Calculated properties

Task: estimate the HISS result for P substituting for In near the interface of Al2O3 with In-terminated InP(001) (distance into InP from interface 1 of 3.0 Å, interface 1 being the upper (001) face of InP with cation termination, against Al2O3, neighbours 4 P) (remark: one site in one model; a metastable level in HSE06; includes a wider rearrangement of the stack; not converged with the cell's size; the same calculation in HSE06 missed its lab check).
Answer: trap energy ET − EV for the +1/0 transition, with respect to the InP valence band 0.31 eV